r2SCAN run on Li4C4Bi in R-3m finished: phonon-limited resistivity at 300 K along the best direction in r2SCAN = 13.09 μΩ cm, ratio of the highest to the lowest resistivity by direction in r2SCAN = 125.21, phonon-limited resistivity at 77 K by Ziman's formula in r2SCAN = 1.84 μΩ cm, rise of the phonon-limited resistivity with temperature at 300 K in r2SCAN = 0.522 % per K, Drude lifetime of the electrons at 300 K in r2SCAN = 20.4 fs, plasma energy in r2SCAN = 3.50 eV
r2SCANh run on WMo2O6 in P-31m finished: energy of formation = -2.08 eV per atom
r2SCAN run on ZnGaAsS in Pmm2 finished: volume = 21.2 Å³ per atom
r2SCAN+rVV10 run on Pt2SiS6 in Pnnm finished: density = 6.47 g/cm³, energy above competing phases = 281 meV/atom, cohesive energy = 4.23 eV/atom, states at Fermi level = 0.07 per eV per atom
HSE06 run on LaAlSiO in P4/nmm finished: energy of formation = -1.72 eV per atom
r2SCAN run on Ni3Pd4 in C2/m finished: density = 10.73 g/cm³, energy above competing phases = 50 meV/atom, cohesive energy = 4.30 eV/atom, states at Fermi level = 1.01 per eV per atom
r2SCAN run on MgAgAs in F-43m finished: energy of formation = -0.26 eV per atom
r2SCAN run on YBiAl2O6 in Pmn21 finished: net moment = 0.00 μB per atom
r2SCAN run on Ti2O2N in Pmmn finished: net moment = 0.00 μB per atom
Boltzmann equation in PET-OMat, on a structure that the potential relaxed and DFT didn't run on LiMnAlF6 in P321, temperature: 300 (remark: without scattering by spins) finished: mean lattice thermal conductivity at 300 K by the Boltzmann equation in a learned potential = 2.58 W/(m K), lattice thermal conductivity in its best direction at 300 K by the Boltzmann equation in a learned potential = 2.79 W/(m K), lattice thermal conductivity in its worst direction at 300 K by the Boltzmann equation in a learned potential = 2.48 W/(m K), ratio of the best direction's lattice thermal conductivity to the worst's at 300 K by the Boltzmann equation in a learned potential = 1.12, mean lattice thermal conductivity with one isotope of each element at 300 K by the Boltzmann equation in a learned potential = 2.60 W/(m K), lattice thermal conductivity along a at 300 K by the Boltzmann equation in a learned potential = 2.48 W/(m K)
r2SCAN run on Ba2CeCd2As4 in R-3m finished: shear modulus = 30 GPa, Young's modulus = 76 GPa
r2SCAN run on Cs2Rb3KTa2O8 (01-1) surface in P1 (remark: perhaps lowered by a distortion) finished: surface energy = 0.30 J/m²